First-principles data

When a neutral missing tin atom (VSn) (next to 3 C and 1 Si) in Sn₂Si₇C (R3m) (vs. pure elements, 40 atoms/cell) is calculated with DFT (PBEsol), the E_form is 3.87 eV. We ran HSE06 hybrid DFT on a neutral zinc-on-cadmium antisite defect (ZnCd) (site 3 of 6) in ordered Cd₀.₇₅Zn₀.₂₅S₀.₁₂₅Se₀.₈₇₅ (P3m1) (vs. pure elements, 48 atoms/cell) and found that its E_form is -0.22 eV. We ran PET-OMat-S+D3(BJ) (machine-learned potential) on a neutral missing arsenic atom (VAs) (site 5 of 7) in In₃Al₄As₇ (Cm) (vs. pure elements, 42 atoms/cell) and found that its E_form is 1.94 eV. When a neutral Al vacancy (4-fold site) in Ba2MgAl3Ge4 (P-4m2) (30-atom cell, from the pure elements) is calculated with HSE06 hybrid DFT (remark: doubtful: it includes the strain energy of another functional's geometry), the E_form is -0.39 eV. When a neutral Rh-on-Al antisite in Mg2Rh2Al (P4/mbm) (40-atom cell, from the pure elements) is calculated with HSE06 hybrid DFT (remark: doubtful: it includes the strain energy of another functional's geometry), the E_form is 2.52 eV. We ran DFT (PBEsol) on a neutral missing iridium atom (VIr) in BaIr₄Ge₆ (I4̄2m) (vs. pure elements, 33 atoms/cell) and found that its E_form is 2.05 eV. We ran rVV10 on a neutral missing sulfur atom (VS) (next to 3 Ga) in ordered In₀.₃₇₅Ga₀.₆₂₅Se₀.₇₅S₀.₂₅ (Pm) (vs. pure elements, 32 atoms/cell) (remark: doubtful: the cell, or its vacuum, may be too small for this result) and found that its E_form is 2.72 eV. When a neutral missing tin atom (VSn) in Pd₆Sn₂Te (P6̄2m) (vs. pure elements, 27 atoms/cell) is calculated with r2SCAN+SOC (remark: doubtful), the E_form is 1.94 eV. When a neutral tellurium self-interstitial (Teᵢ) in Hf₂TaSe₃Te₃ (P3m1) (vs. pure elements, 36 atoms/cell) is calculated with rVV10 (remark: doubtful: a reported test of magnetic order or of stability may not show what is said of it), the E_form is 1.83 eV. When a neutral missing zinc atom (Va_Zn) (site 2 of 2) in TiVZn₆ (P6̄m2) (vs. pure elements, 24 atoms/cell) is calculated with r2SCAN meta-GGA, the E_form is 0.96 eV. When a neutral H interstitial in CuP2O4H4 (P21/c) (44-atom cell, from the pure elements) is calculated with rVV10, the E_form is 0.10 eV. We ran r2SCAN meta-GGA on a neutral missing scandium atom (VSc) in ScTiMn₄ (F4̄3m) (vs. pure elements, 24 atoms/cell) (remark: doubtful) and found that its E_form is 3.46 eV. When a neutral missing magnesium atom (VMg) (next to 1 Hf, 5 Mg and 8 Ni) in Mg₃HfNi₄ (P4/mmm) (vs. pure elements, 32 atoms/cell) is calculated with DFT (PBEsol), the E_form is 2.30 eV. We ran r2SCAN meta-GGA on neutral interstitial nitrogen (Nᵢ) in ZrPd₂Si₂ (I4/mmm) (vs. pure elements, 25 atoms/cell) and found that its E_form is 0.47 eV. We ran DFT (PBEsol) on a neutral missing iron atom (VFe) in NbFe₄Pd (F4̄3m) (vs. pure elements, 24 atoms/cell) and found that its E_form is 2.03 eV. When a neutral missing silver atom (VAg) (next to 5 Ag and 7 Cu) in Ag₃Cu₄ (P1) (supercell size: 35 atoms, chemical potential limit: Cu-rich) is calculated with WC (remark: doubtful: it includes the strain energy of another functional's geometry), the E_form is 1.64 eV. When a neutral bismuth self-interstitial (Biᵢ) in NaBiTi₂O₆ (BNT) (P4mm) (vs. pure elements, 30 atoms/cell) is calculated with SevenNet-0 (machine-learned potential), the E_form is 4.79 eV. When a neutral nitrogen-on-carbon antisite defect (NC) in Mg₂Zr₄CN (P3̄m1) (vs. pure elements, 32 atoms/cell) is calculated with HSE06 hybrid DFT (remark: doubtful: it includes the strain energy of another functional's geometry), the E_form is -1.77 eV. When neutral interstitial carbon (Cᵢ) in V₅P₃ (P6₃/mcm) (supercell size: 32 atoms, chemical potential limit: P-rich) is calculated with DFT-LDA (remark: doubtful: it includes the strain energy of another functional's geometry), the E_form is -1.54 eV. We ran r2SCAN+rVV10 on a neutral Co-on-Sn antisite (next to 2 Ag, 1 Au, 3 Co and 3 Sn) in Co2AuAgSn4 (P2/m) (32-atom cell, from the pure elements) (remark: doubtful: it includes the strain energy of another functional's geometry) and found that its E_form is 1.55 eV. When a neutral missing gallium atom (VGa) (4-fold site) in ScPt₂Ga₇ (I4/mmm) (vs. pure elements, 30 atoms/cell) is calculated with DFT (PBEsol), the E_form is 1.33 eV. When a neutral copper-on-nickel antisite defect (CuNi) in Heusler Ni₂CuSb (vs. pure elements, 32 atoms/cell) is calculated with HSE06 hybrid DFT (remark: doubtful: it includes the strain energy of another functional's geometry), the E_form is 0.51 eV. When a neutral N interstitial in Ti2Pt (I4/mmm) (27-atom cell, from the pure elements) is calculated with MACE-MPA-0 (machine-learned potential), the E_form is -1.93 eV. When neutral interstitial oxygen (Oᵢ) in Nb₅Ge₃ (P6₃/mcm) (supercell size: 32 atoms, chemical potential limit: Ge-rich) is calculated with DFT-LDA (remark: doubtful: it includes the strain energy of another functional's geometry), the E_form is -5.08 eV. We ran HSE06 hybrid DFT on a neutral yttrium-on-sodium antisite defect (YNa) in NaYCoWO₆ (P2₁) (vs. pure elements, 40 atoms/cell) (remark: doubtful: it includes the strain energy of another functional's geometry) and found that its E_form is -1.34 eV. When a neutral Au vacancy in Sr2IrAuIn4 (Amm2) (32-atom cell, from the pure elements) is calculated with r2SCAN+D3(BJ)+SOC (remark: doubtful: it includes the strain energy of another functional's geometry), the E_form is 1.75 eV. We ran r2SCAN+rVV10 on a neutral platinum-on-sulfur antisite defect (PtS) in SnPt₂S₂Se₄ (C2/m) (vs. pure elements, 27 atoms/cell) and found that its E_form is 1.71 eV. We ran r2SCAN meta-GGA on a neutral As-on-In antisite in In2Ga2AlAs5 (I-4m2) (30-atom cell, from the pure elements) and found that its E_form is 2.11 eV. When a neutral In vacancy (site 3 of 5) in In5Ga3P8 (Cm) (32-atom cell, from the pure elements) is calculated with vdW-DF-cx (remark: doubtful: it includes the strain energy of another functional's geometry), the E_form is 3.69 eV. When a neutral missing nickel atom (VNi) in BaCa₂LaNi (P4/mmm) (vs. pure elements, 30 atoms/cell) is calculated with r2SCAN meta-GGA, the E_form is 0.43 eV. When a neutral vanadium self-interstitial in Ta₃NbV₂C₃ (Cm) (vs. pure elements, 27 atoms/cell) is calculated with PET-OMat-S (machine-learned potential), the E_form is 4.17 eV. We ran DFT-LDA on a neutral Cu-on-Au antisite (next to 1 Au, 1 Cu and 6 Sn) in CoAu2CuSn4 (P3m1) (32-atom cell, from the pure elements) (remark: doubtful: it includes the strain energy of another functional's geometry) and found that its E_form is 0.60 eV.